With AM05, we obtain for LaNi4Zn2 (space group #139) (remark: doubtful: it includes the strain energy of another functional's geometry) an energy of formation of -0.24 eV per atom.
Calculations on SrO2 (space group #136) with hybrid DFT (HSE06) yield an energy of formation of -1.85 eV per atom. As measured, SrO2 (I4/mmm) has a formation enthalpy of -633.4 kJ/mol, or -2.188 eV/atom (298 K).
Calculations on Si2MoVN4 (space group #156) with MACE-MPA-0 (machine-learned potential) yield an energy of formation of -0.49 eV per atom.
With AM05, we obtain for V5Ru3 (space group #65) (remark: doubtful: it includes the strain energy of another functional's geometry) an energy of formation of -0.29 eV per atom.
With mBEEF, we obtain for Zr2S (space group P-3m1) an energy of formation of -1.15 eV per atom.
With rVV10, we obtain for InGaSeTe (space group #156) an energy of formation of -0.37 eV per atom.
Calculations on CdPb3Sn2S6 (space group #6) with PET-MAD-S 1.6 (machine-learned potential) yield an energy of formation of -0.61 eV per atom.
With AM05, we obtain for NbNiPd (space group I4mm) (remark: doubtful: it includes the strain energy of another functional's geometry) an energy of formation of -0.30 eV per atom.
Calculations on NaLi2BiBr6 (space group R-3) with r²SCAN+D3(BJ)-ATM yield an energy of formation of -1.55 eV per atom.
With hybrid DFT (HSE06), we obtain for HfZrMn2Fe2P4 (space group #21) an energy of formation of -0.39 eV per atom.
With r²SCAN+rVV10, we obtain for CdAg2TiS4 (space group I-4) an energy of formation of -0.82 eV per atom.
With BEEF-vdW, we obtain for Rh2CuAl5 (space group #6) an energy of formation of -0.55 eV per atom.
Calculations on In2BNSb2 (space group #8) with DFT (LDA) yield an energy of formation of 0.01 eV per atom.
With hybrid DFT (HSE06), we obtain for Au2CuAg2Sn (space group R3m) (remark: doubtful: this method may have relaxed the cell to another structure than the given one) an energy of formation of 0.07 eV per atom.
Calculations on La2Pd2Sn (space group #71) with DFT (r2SCAN) yield an energy of formation of -0.96 eV per atom.
With hybrid DFT (HSE06), we obtain for Na4OBrI (space group #107) an energy of formation of -1.45 eV per atom.
With r²SCAN+D3(BJ), we obtain for Y2S3 (space group #12) (remark: doubtful: it includes the strain energy of another functional's geometry) an energy of formation of -2.49 eV per atom. Experimentally, Y2S3 (P21/m) has a formation enthalpy of -1180 kJ/mol, or -2.446 eV/atom (298 K).
Calculations on Ti5TaSb2 (space group #115) with hybrid DFT (HSE06) yield an energy of formation of -0.37 eV per atom.
Calculations on Be2Zn2Se3Te (space group #160) with PET-OMAD-S (machine-learned potential) yield an energy of formation of -0.59 eV per atom.
Calculations on Cd5HgZn2Te8 (space group #156) with PET-OMAD-S (machine-learned potential) yield an energy of formation of -0.34 eV per atom.
Calculations on Hf2TaN2 (space group #160) with PET-MAD-S 1.6 (machine-learned potential) yield an energy of formation of -1.27 eV per atom.
With DFT (LDA), we obtain for NbIrCuAl (space group #216) an energy of formation of -0.47 eV per atom.
Calculations on Na2BiSbSe4 (space group P2/m) with hybrid DFT (HSE06) yield an energy of formation of -0.72 eV per atom.
With DFT (r2SCAN), we obtain for CrCo3 (space group #221) an energy of formation of 0.32 eV per atom.